{"compound": "SrCoZnP", "space_group": "P4/nmm, tetragonal", "method": "HSEsol", "magnetization M [μB/atom]": 0.1}
{"compound": "Li4Ca3Si2N6", "space_group": "C2/m, monoclinic", "system": "carbon dopant on a nitrogen site (4-fold site), substituted fraction x = 1/12", "method": "r²SCAN", "total spin magnetic moment of the cell [Bohr magnetons]": 1, "maximum spin magnetic moment on a single atom [Bohr magnetons]": 0.392}
{"compound": "BaHg2", "space_group": "Imma, orthorhombic", "system": "(110) surface plane, film thickness 8.6 Å", "method": "HSE06", "calculated E_gap [eV]": 0.0}
{"compound": "NiZn6", "space_group": "Cmcm, orthorhombic", "system": "neutral vacant zinc site (next to 2 Ni and 9 Zn), supercell of 28 atoms", "method": "LDA", "density of states within about 0.4 eV of the Fermi energy [states/eV per atom]": 0.314}